Computed values

* the aqueous cleavage of the Si-C bond of Si(OH)F2-CH3 (a cluster model of a low-k organosilicate) by H3PO4, 3 further explicit waters, etchant at 1 mol/L, associative path: r2SCAN-D4/SMD//B3LYP-D4 (remark: this method missed its lab check; the change with temperature is unreliable) log10 of the per-bond transition state theory rate in s⁻¹ at 80 °C in 1 M etchant -10.4, log10 of the per-bond transition state theory rate in s⁻¹ at 160 °C in 1 M etchant -8.2
* Os in P63/mmc, La substitutional: PBEsol on r2SCAN geometries (remark: not checked against measurements; may not be converged with the cell's size) dissolution energy of La, referenced to bulk La 4.55 eV
* gaseous RuCl(CO)4, name: tetracarbonylchlororuthenium: G0W0@ωB97X-D3(BJ)//ωB97X-D3(BJ) (remark: not checked against measurements) E_B of occupied level 13 (numbered from the HOMO, degenerate levels grouped) 16.2 eV, E_B of occupied level 14 (numbered from the HOMO, degenerate levels grouped) 16.6 eV, E_B of occupied level 15 (numbered from the HOMO, degenerate levels grouped) 16.9 eV, E_B of occupied level 16 (numbered from the HOMO, degenerate levels grouped) 17.1 eV, E_B of occupied level 17 (numbered from the HOMO, degenerate levels grouped) 17.3 eV, E_B of occupied level 18 (numbered from the HOMO, degenerate levels grouped) 19.7 eV
* lone Re atom on free-standing trigonal-prismatic (1H) monolayer MoS2 with two O replacing the stacked S pair of one column: HSE06+rVV10 on r2SCAN+rVV10 geometries (remark: not checked against measurements; a trap on the path costs more to leave) through-sheet diffusion barrier from where the atom lands 1.56 eV
* amorphous oxide of In and Ga in the atomic ratio 1:2, O atom (bonded to 3 Ga; 2.98 Å from the defect) at interstitial H (charge +1; as a hydroxyl; nearest metals Ga at 2.5 Å, Ga at 2.6 Å, Ga at 2.8 Å, Ga at 2.9 Å and In at 3.1 Å): HSE06 on r2SCAN geometries (remark: such values missed their lab check; a learned potential made the glass; includes a lasting rearrangement of the glass) ¹⁷O NMR quadrupolar coupling parameter C_Q 5.35 MHz
* monoclinic HfO2(010) between Pt(111) electrodes, Pt atom (bonded to 1 H at 1.76 Å and 9 Pt at 2.73 to 2.86 Å; bonded to the added H; 2.0 Å into the electrode from the electrode's outer plane) at interstitial H (3.8 Å into the electrode from the electrode's outer plane) in a stack: r2SCAN ΔSCF (remark: atoms' shifts narrowly missed their lab check; one small model of the interface; a lower structure may be missing) Pt 4f CLS vs. the same atom with the defect absent 0.10 eV
* gaseous Mn(OH)(hfac), name: (hexafluoroacetylacetonato)(hydroxo)manganese: G0W0@ωB97X-D3(BJ)//ωB97X-D3(BJ) (remark: not checked against measurements) E_B of occupied level 19 (numbered from the HOMO, degenerate levels grouped) 15.7 eV, E_B of occupied level 20 (numbered from the HOMO, degenerate levels grouped) 15.8 eV, E_B of occupied level 21 (numbered from the HOMO, degenerate levels grouped) 16.3 eV, E_B of occupied level 22 (numbered from the HOMO, degenerate levels grouped) 16.3 eV, E_B of occupied level 23 (numbered from the HOMO, degenerate levels grouped) 16.3 eV, E_B of occupied level 24 (numbered from the HOMO, degenerate levels grouped) 17.1 eV
* substitutional Cl_Sc at the coincidence boundary between Al3Sc (111) and Si-terminated 3C-SiC (111), most compressed Sc site substituted (one solute per 1.16 nm²), 4:13 commensurate cells, misorientation 13.9°, SiC strains 4.1% and 4.1%: r²SCAN (remark: not checked against measurements; an idealized interface, with no sites tried inside the SiC) E_seg relative to a substitutional site in bulk Al3Sc (negative if bound) -2.48 eV
* H-covered AlN(0001)-2×2 with N adatoms, reaction Ga(C2H5)3(g) + H* → Ga(C2H5)2* + C2H6(g) (exchange with a surface group; the molecule's C atom bonds to the surface group's H atom, and the rest of the molecule stays on the surface) at a surface N adatom, 1.00 nm² cell: r2SCAN+rVV10 (remark: not checked against measurements; a higher saddle may lie on the way; a lower path may exist; the saddle covers only a later part of the step; the saddle covers only part of the step) reverse activation barrier measured from the adsorbed final state 0.71 eV
* body-centered cubic Nb, migration of the Ru_{Nb}–V_{Nb} pair, path: the lowest for long-range travel: GGA-PBEsol (remark: a loosely converged saddle; an unconfirmed saddle; this method missed its lab check) pressure derivative of the migration barrier, dE_m/dP 0.8 Å³
* β-Si3N4(0001) with respective NH2 and NH surface densities of 6.0 and 6.0 nm⁻², reaction N-SiHCl2* + NH2 → N-SiCl2* + NH3 (hydrogen abstraction by a radical; following N-H* + SiHCl3 → N-SiHCl2* + HCl; the grafted Si is bonded to one NH of the surface), simulation box cross-sectional area: 1.50 nm2: r2SCAN+rVV10 vacuum-aligned highest occupied eigenvalue of the slab in the final state without any gas-phase product -4.91 eV, vacuum-aligned lowest empty level of the slab after reaction and purge of any gaseous product -3.06 eV, difference in surface-normal dipole per cell, reacted surface without any gaseous product minus the step's starting surface (positive towards the vacuum) -0.06 e Å
* bare (110) surface of InAs, band of the antisymmetric Mo-O stretch of O bonded to In and Mo (one mode per cell) at the reacting site after the step MoO2Cl2 → MoO2Cl* + Cl*, computational cell 1.6 nm² in area: rev-vdW-DF2 (remark: the product may have lower forms) average length of the bonds undergoing the stretching vibration 1.733 Å
* complex of one oxygen vacancy and 2 hydrogen atoms near the interface of Al2O3 on the cation-terminated In0.5Ga0.5As(001) surface, 0.1 Å inside In0.5Ga0.5As from interface 1, the cation-terminated top In0.5Ga0.5As (001) surface capped by Al2O3: TASK (remark: one site in one model; a metastable level in HSE06; the passivant doesn't stay bonded at the defect; the same calculation in HSE06 missed its lab check) ε(+4/+3) − E_VBM, In0.5Ga0.5As 0.10 eV
* reaction IrCp(CO)2* → Ir(CO)2* + (Cp)* on Ir(211) precovered with 7.7 NH per nm², slab area 1.82 × 10⁻¹⁴ cm² per cell: r2SCAN+rVV10//rev-vdW-DF2 (remark: the same calculation in rev-vdW-DF2 missed its lab check on clean surfaces' barriers; the barrier may be too high, as the path starts above the reactants' lowest state; the clean surface's value is doubtful) ΔE_TS relative to the clean surface (gas-phase reference for both) 2.62 eV
* Si in Fd-3m, substitutional Tl on the Si site at the interstitial-type Frank partial dislocation, Burgers vector 1/3⟨111⟩, line along ⟨110⟩, fault plane (111), core structure: 5/7 ring, with every atom fourfold, one defect per 15.4 Å of line: dielectric-dependent r2SCAN hybrid on r2SCAN geometries (remark: the same calculation in r2SCAN missed its lab check) defect–dislocation interaction energy at E_F = E_g/2 above the VBM, attraction counted as positive, charge +1 at the core and -1 in bulk 1.16 eV
* the aqueous cleavage of the Mo-O bond of MoO2(OH)-OMoO2OH (a cluster model of MoO3) by H2PO4⁻, 3 further explicit waters, etchant at 1 mol/L, a path on which the metal first binds the new group: PBE0-D3(BJ)/SMD//B3LYP-D4 (remark: this method missed its lab check; includes the metal's uptake of water; the metal may hold too few waters; forms with a further bridge, which can be much lower, were left out) Gibbs free energy of the first intermediate (bond intact, new non-water ligand on the metal) relative to the separated reactants at 25 °C -50.4 kJ/mol, relative Gibbs energy of TS2 (hydrogen transfer, 25 °C, separated reactants as zero) -9.3 kJ/mol, second-intermediate free energy referenced to the free reactants (bond not yet broken, entering group other than water bonded to the metal, 25 °C) -28.7 kJ/mol, G(TS3, Mo-O breaking) − ΣG(isolated reactants) at 25 °C -9.0 kJ/mol
* clean Mo(110) surface, band of the Mo-C stretch of CH3 bonded to Mo and Si (mixed with the skeletal bend at Si bonded to three C and three Mo; symmetric Mo-Si stretch of Si bonded to three C and three Mo; one mode per cell) at the reacting site before the step Cl* + SiMe3* → SiMe3Cl (earlier: SiMe3Cl dissociates at its bond to Cl), computational cell 1.1 nm² in area: GGA-PBEsol (remark: not checked against measurements) IR intensity per cell with the field normal to the surface 3.6 km/mol
* clean (001) face of HfO2 in the monoclinic phase, surface Hf atom (bonded to 5 O, and to F and Xe of the adsorbate; 1.0 Å below the adsorbate-free surface's top heavy atom) beside reacted XeF2 (split into Xe (on Hf) and 2 × F (on Hf)), surface concentration Γ = 0.95 nm⁻²: r2SCAN on r2SCAN+rVV10 geometries (remark: the surface is metastable, as it has a lower form; other products may be lower) ground-state partial charge on Hf from Bader analysis 2.62 e, Bader charge of Hf with the core hole (hole charge included) 2.77 e
* extra Be atom in organosilicate glass (SiCOH), CH2 bridge fraction 25%, q = +1, average of the lowest-energy sites of the cells: r²SCAN (remark: this method missed its lab check; the glass is a bond-switching model) d_NN of Be 1.50 Å
* interstitial H atom near the interface of Al0.5Ga0.5N strained in-plane to GaN(0001), Al0.5Ga0.5N side, 6.3 Å from interface 1, adjacent GaN (0001) with Ga polarity, charge state +1 at a 1 Ga + 1 N site, charge state -1 at a 2 Al + 1 Ga site: r²SCAN (remark: one site in one model; one charge is only metastable; the H stays a proton, with its electrons on the stack's own atoms; the same calculation in HSE06 missed its lab check) ε(+1/0) − E_VBM, GaN 3.01 eV
* amorphous SiO2 surface with 4.1 OH groups per nm², band of the Mo-Cl stretch of Cl bonded to Mo (one mode per cell) at the reacting site after the step O-H* + O-MoCl4* → (O)2MoCl3* + HCl (earlier: MoCl5 binds at O-H and loses Cl as HCl), computational cell 1.5 nm² in area: rev-vdW-DF2 (remark: not checked against measurements; one small patch, and a learned potential made the glass; another conformer than in r2SCAN+rVV10; the product may have lower forms; less sure, as it couples to atoms that were held) IR intensity per cell with the field normal to the surface 41 km/mol
* Mg1 Se2 Zn1 in P-4m2, Ti dopant on a Zn site, atomically ordered alloy, each species in equilibrium with its pure elemental phase: rev-vdW-DF2 with HSE06 band edges (remark: not checked against measurements) formation energy with the Fermi level at midgap 0.00 eV, q minimizing the formation energy E_f(q) at E_F = E_g/2 above the VBM 1 e
* P-3m1 hexagonal La2O3 (0001) film, free-standing, 6 cation layers, indexed on a 3.9 × 3.9 × 6.1 Å cell, 2×2 cell, bare, doped with 2 N for O and 1 O vacancy per 53 Å² cell, dopants in the outermost cation layer: LDA on r2SCAN+rVV10 geometries (remark: not checked against measurements) dopant solution energy referenced to NH3 (taken up) and H2O (released) 3.575 eV per N, vacuum-level offset of the doped film minus that of the undoped film (dopant-side face relative to the opposite face) -0.25 eV
* Si vacancy near the SiO2/4H-SiC(1-100) interface, 1.1 Å into the 4H-SiC from interface 2, at a site bonded to 3 C + 1 O, Fermi level at the VBM of 4H-SiC, against Si: HSE (remark: one site in one model; includes a wider rearrangement of the stack; its rebonding leaves an atom further out short of a bond; not converged with the cell's size; not checked against measurements) formation energy for a defect charge of -3 15.40 eV, formation energy for a defect charge of -4 19.28 eV
* clean W(110) surface, C atom (bonded to 2 H, N and C; one of 3 alike) of intact adsorbed Hf(NEtMe)4, surface concentration Γ = 0.67 nm⁻²: r2SCAN ΔSCF on r2SCAN+rVV10 geometries (remark: not checked against measurements) core-level C 1s binding-energy shift (relative to C bonded to 2 H, N and C in gaseous Hf(NEtMe)4, after adding the adsorbate-free surface's work function) -0.27 eV, initial-state part of the C 1s shift (relative to C bonded to 2 H, N and C in gaseous Hf(NEtMe)4, after adding the adsorbate-free surface's work function) 1.96 eV, final-state (screening) part of the C 1s shift (relative to C bonded to 2 H, N and C in gaseous Hf(NEtMe)4, after adding the adsorbate-free surface's work function) -2.23 eV
* amorphous oxide of In and Ga in the atomic ratio 2:1, In atom (bonded to 6 O; to 5 O without the defect; 2.59 Å from the defect) at interstitial H (charge -1; as a hydroxyl; nearest metals Ga at 2.4 Å, In at 2.6 Å, Ga at 2.8 Å, In at 3.0 Å and In at 3.1 Å): HSE06 on r2SCAN geometries (remark: such values missed their lab check, which had only other elements; a learned potential made the glass; metals trap two of the electrons, and in HSE06 such forms are almost never as stable as charge +1; the sign means little, as η is near 1) ¹¹⁵In quadrupolar coupling constant C_Q 179 MHz
* the aqueous cleavage of the Ta-O bond of TaO(OH)2-OTaO(OH)2 (a cluster model of Ta2O5) by F⁻, 6 further explicit waters, etchant at 1 mol/L, a path on which the metal first binds the new group: PBE0-D3(BJ)/SMD//B3LYP-D4 (remark: this method missed its lab check; the metal has fewer neighbors than in many solids, so may react far more easily than its film; the metal may hold too few waters; ωB97M-V's barriers on metals are below measured ones; forms with a further bridge, which can be much lower, were left out) Δ‡G at 25 °C (greatest increase from the reactants or any preceding local minimum) 44.6 kJ/mol, log10 of the per-bond transition state theory rate in s⁻¹ at 25 °C in 1 M etchant 5.0
* Si(001)-(2×1):H surface with SB steps of the rebonded type, bare only at the reaction site, reaction Br* + H* → HBr(g) (recombinative desorption) at two neighbouring rebonded atoms at a step's foot (Si-Br and Ge-H), slab model with a 4.73 nm² lateral cell: RPBE//r2SCAN+rVV10 (remark: r2SCAN+rVV10 missed its lab check on barriers; a lower path may exist; no saddle was found) forward reaction barrier, E_a,fwd 2.44 eV
* B1 MgO, Ti–Li defect pair (Ti_{Mg}–Li_{Mg}), minimum-energy configuration at every charge state: r²SCAN (remark: not checked against measurements) relaxation volume of the defect with charge 0 0.6 Å³
* the transition state of the gas-phase ligand exchange MoCp2Cl2 + AlH3 → MoHCpCl2 + AlH2Cp, triplet path, step 1 of 2: ωB97X-D3(BJ) Al–C distance (bond formed in the reaction) 2.31 Å, Al-C MBO (bond formed on reaction) 0.70
* amorphous multicomponent oxide with In, Ga and Zn cations in a mole ratio of 5:1:3, O atom (neighbours Zn at 1.92 Å (which has 4 O), Zn at 1.97 Å (4 O), Zn at 2.00 Å (4 O), In at 2.32 Å (6 O)), undefected host, quenched structure no. 5, broadening width 1 eV, energies corrected to reproduce the experimental peak in ZnO: r2SCAN with a full core hole (remark: such values missed their lab check; a learned potential made the glass) O K-edge absorption onset at a cross section of 0.25 Mb 532.03 eV, centroid energy of the O K-edge absorption spectrum between 528 and 548 eV 538.60 eV, E_peak (O K-edge XAS, peak 1 of 2) 534.7 eV, energy of the 2nd of 2 peaks in the O K-edge XANES 545.0 eV
* amorphous multicomponent oxide with In, Ga and Zn cations in a mole ratio of 3:2:1, Ga atom (bonded to 4 O; 3.72 Å from the defect) at interstitial H (charge -1; as H on metal; nearest metals In at 1.8 Å, In at 2.2 Å, Zn at 2.8 Å, In at 3.2 Å and Ga at 3.4 Å): r²SCAN (remark: not checked against measurements; a learned potential made the glass; usually not the lowest form at this charge; without the cell's charged background, about 0.2 eV higher per unit of positive charge; with the core hole its sign may differ) initial-state contribution to the Ga 1s binding energy shift from the average over Ga atoms in the defect-free film -0.14 eV, Ga 1s BE shift (initial state only, same atom, defective minus pristine) 0.03 eV